Calculated properties

TiF2Cl2 (Cmmm), +0.5% biaxial strain in the (010) plane
functional: DFT-LDA
remark: doubtful
me*: 1.34 mₑ

copper(I) bromide, freestanding sheet, at the lattice parameters of CuI
functional: GFN1-xTB (tight binding)
me*: 0.63 mₑ

trigonal Be1 Cd1 S1 Se1 (P3m1, no. 156)
functional: r2SCAN+rVV10
me*: 0.19 mₑ

Sb2Se2Te, sheet, +0.75% biaxial strain in its plane
functional: r2SCAN meta-GGA
me*: 0.14 mₑ

rhombohedral Pt1 S7 Se1 Sn3 (R3m, no. 160), uniaxial strain ε = +0.5% along [0001]
functional: GGA-PBE
remark: doubtful
me*: 0.51 mₑ

rhombohedral In1 O4 Sc1 Zn1 (R3m, no. 160)
functional: rev-vdW-DF2
me*: 0.27 mₑ

hexagonal Al1 Ga1 In2 O6 (P-6m2, no. 187), uniaxial strain ε = +2.4% along [0001]
functional: r2SCAN meta-GGA
me*: 0.26 mₑ

tetragonal Bi1 O2 S1 Sc1 (I4mm, no. 107)
functional: GGA-PBEsol
me*: 0.51 mₑ

sibirskite (CaHBO3), -1% (001) biaxial strain
functional: GGA-PBE
me*: 0.52 mₑ

Sb2SSeI2, sheet, +1.5% biaxial strain in its plane
functional: PBE+D3(BJ)
me*: 0.44 mₑ

ZrSi4GeN8 (I-4), +0.8% biaxial strain in the (001) plane
functional: GFN1-xTB (tight binding)
me*: 5.19 mₑ

sinoite (disilicon dinitride oxide)
functional: GGA-PBE
me*: 0.46 mₑ